DFT results

optB88-vdW//r2SCAN+rVV10 run on pristine TiN(100), full inhibitor layer of acetone (bound by acetone → C3H5O* + ½ H2), 1.78 nm² supercell, coverage of 3.4 molecules/nm² (remark: r2SCAN+rVV10 missed its lab check on layers' densities and losses) finished: mean reaction energy per molecule = -1.32 eV
transition-state theory on rev-vdW-DF2//r2SCAN+rVV10 run on amorphous HfO2 with 6.7 OH/nm², reaction Hf(NEtMe)4 → HfC12H32N4(H)* (in which the surface's O-H bond parts, with what it took from the surface in brackets; Hf(NEtMe)4 = tetrakis(ethylmethylamido)hafnium) at a full inhibitor layer of (dimethylamino)trimethylsilane (bound by SiMe3(NMe2) + H* → SiC3H9* + C2H7N; 2.5 per nm²), 1.19 nm² slab cell, gas phase at 10 Pa (remark: not checked against measurements; a product has no bond to the surface, and might desorb; an unconfirmed saddle; one patch of a glass that a learned potential made; the product can fall back, so it assumes a further step that takes 1 s; with estimated vibrations) finished: log10 of the net rate per site in s⁻¹, ignoring competing reactions (150 °C) = -15.5, log10 of the net rate per site in s⁻¹, ignoring competing reactions (250 °C) = -16.1, log10 of the net rate per site in s⁻¹, ignoring competing reactions (350 °C) = -16.4
transition-state theory on r2SCAN+rVV10 run on bare (0001) face of ruthenium, reaction [C2H3O2]* + Ru(acac)3 → acac* + [C2H3O2]Ru(acac)2* (Ru(acac)3 = tris(acetylacetonato)ruthenium) at a full inhibitor layer of acetic acid (bound by AcOH → C2H3O2* + ½ H2; 7.6 per nm²), 1.57 nm² slab cell, gas phase at 10 Pa (remark: not checked against measurements; a structure isn't fully relaxed; a surface atom is drawn up, over an unknown barrier; from a constrained structure, not a true saddle; with estimated vibrations) finished: log10 of the prefactor of the reaction from the adsorbed state in s⁻¹ (250 °C) = 8.6, log10 of the rate constant of the reaction from the adsorbed state in s⁻¹ (250 °C) = -47.1
optB88-vdW//r2SCAN+rVV10 run on bare (111) face of copper, reaction C6H5S* + H2O → PhSH + OH* at a full inhibitor layer of benzenethiol (bound by PhSH → C6H5S* + ½ H2; 5.4 per nm²), 1.48 nm² surface unit cell (remark: r2SCAN+rVV10 missed its lab check on layers' densities and losses; includes a rearrangement of the surface) finished: activation barrier (from the adsorbed state) = 0.58 eV
r2SCAN+rVV10 run on bare (110) face of tungsten, reaction [C4H9S]* + HfCp(NMe2)3 → NMe2* + [C4H9S]Hf(C5H5)(NMe2)2 (HfCp(NMe2)3 = (cyclopentadienyl)tris(dimethylamido)hafnium) at a full inhibitor layer of butanethiol (bound by BuSH → C4H9S* + ½ H2; 6.1 per nm²), less one molecule per cell,, 1.48 nm² surface unit cell (remark: not checked against measurements; from a constrained structure, not a true saddle; the reference layer relaxed to a lower form) finished: transition-state energy (relative to the separated reactants) = 6.89 eV, activation barrier (from the adsorbed state) = 7.54 eV
transition-state theory on optB88-vdW//r2SCAN+rVV10 run on amorphous SiO2 with 4.1 OH/nm², reaction RuCpEt(CO)2 → Ru(C5H5)Et(CO)* + CO (RuCpEt(CO)2 = dicarbonyl(cyclopentadienyl)(ethyl)ruthenium) at a full inhibitor layer of acetic acid (bound by AcOH + OH* → C2H3O2* + H2O; 3.4 per nm²), less one molecule per cell,, 1.45 nm² slab cell, gas phase at 10 Pa (remark: not checked against measurements; an unconfirmed saddle; one patch of a glass that a learned potential made; the separated products may be too high; the slab has a lower form; with estimated vibrations) finished: log10 of the net rate per site in s⁻¹, ignoring competing reactions (150 °C) = -16.5, log10 of the net rate per site in s⁻¹, ignoring competing reactions (250 °C) = -13.5, log10 of the net rate per site in s⁻¹, ignoring competing reactions (350 °C) = -11.5